a-SiO2 (4.1 Si-CH3/nm²), etch step (*O)3Si(CH3) + HF(g) → (*O)2SiF(CH3) + *OH (HF breaking the Si-O back bond), surface Si with pre-reaction bonds to O of 1.62, 1.64 and 1.67 Å and to C of 1.85 Å, of which the 1.62 Å one breaks, lateral cell area 1.45 nm² by HSE06-D3(BJ)//r2SCAN+rVV10 with a ωB97M-V cluster correction (remark: not checked against measurements; one patch of a glass that a learned potential made; one site of one small amorphous model) → binding energy of the reactant to the surface (negative if bound) -0.37 eV
zinc-blende ZnS(110), with one H2S for each top Zn, a third of them split into SH and H, reaction S-H* + Hf(NMe2)4 → S-Hf(NMe2)3* + HNMe2 (first ligand exchange), in-plane supercell area 1.22 nm² by r2SCAN+rVV10 (remark: not checked against measurements; the reference surface relaxed to a lower form) → binding energy before reaction (negative if bound) -0.86 eV, overall reaction energy, from separated reactants to separated products -1.32 eV, E(separated products, best site found) − E(separated reactants) -1.43 eV, product-complex energy relative to the separated reactants (products adsorbed, not yet desorbed) -1.98 eV, desorption energy of the gaseous product 0.66 eV
hydroxylated monoclinic HfO2(-111), with 2.3 terminal OH and 2.3 bridging OH per nm², reaction O-H* + Ru(EtCp)(dmpd) → O-Ru(EtCp)* + Hdmpd (first ligand exchange; dmpd = 2,4-dimethylpentadienyl), 1.31 nm² cell by r2SCAN+rVV10 (remark: not checked against measurements) → binding energy before reaction (negative if bound) -1.11 eV, overall reaction energy, from separated reactants to separated products 1.23 eV, E(separated products, best site found) − E(separated reactants) 0.11 eV, product-complex energy relative to the separated reactants (products adsorbed, not yet desorbed) -0.55 eV, desorption energy of the gaseous product 1.78 eV
strained Si(001)-2x1:Cl (+3.0% in-plane, negative for compression), reaction SiH4(g) + Cl* → H* + SiH3Cl(g) (exchange with a surface group; the two bonds swap partners) at a surface Si atom, in-plane supercell area 2.51 nm² by ωB97M-V//r2SCAN+rVV10 (remark: not checked against measurements) → binding energy before reaction (negative if bound) -0.15 eV, overall reaction energy, from separated reactants to separated products 0.00 eV, product-complex energy relative to the separated reactants (products adsorbed, not yet desorbed) -0.24 eV, desorption energy of the gaseous product 0.24 eV
F/NH-terminated β-Si3N4(0001) (6.0 F/nm², 6.0 NH/nm²), etch step (*N)2(*NH)SiF + CHF3(g) → (*N)2SiF2···*NH(CHF2) (CHF3 adding across the Si-N back bond (to *NH)), A_cell = 1.50 nm² by rev-vdW-DF2//r2SCAN+rVV10 (remark: not checked against measurements) → binding energy of the reactant to the surface (negative if bound) -0.23 eV, reaction energy ΔE_r (product relative to isolated reactants) 2.92 eV, energy change on forming the product from the separated reactants at the most favourable site identified 1.79 eV
otherwise H-covered (000-1) surface of 4H-SiC, reaction SiH2Cl2(g) → SiH2Cl* + Cl* (dissociative adsorption) at two neighbouring top atoms (bare C and bare C), in-plane supercell area 0.98 nm² by r2SCAN+rVV10 (remark: not checked against measurements) → binding energy before reaction (negative if bound) -0.37 eV, ΔE_rxn from the separated reactants to the product -2.78 eV
Cl-terminated Si(001)-(2×1), reaction GeCl2(g) + Cl* → GeCl3* (insertion in a surface bond) at a surface Ge atom next to Ge, in-plane supercell area 2.36 nm² by HSE06-D3(BJ)//r2SCAN+rVV10 (remark: not checked against measurements) → binding energy before reaction (negative if bound) -0.48 eV, ΔE_rxn from the separated reactants to the product -0.82 eV
clean Ge(001)-2×1, reaction GeCl2(g) → GeCl2* (addition to dangling bonds; the Ge atom bridges the two sites) at neighbouring atoms of two dimers in one row (bare Ge and bare Ge), 2.56 nm² cell by HSE06-D3(BJ)//r2SCAN+rVV10 (remark: not checked against measurements; one of the step's bonds has already formed) → binding energy before reaction (negative if bound) -1.07 eV